Simulation summary

TaNb2VO10 (space group Pm) by DFT-PBE => m$_h$* (harmonic average over directions) 2.390 m_e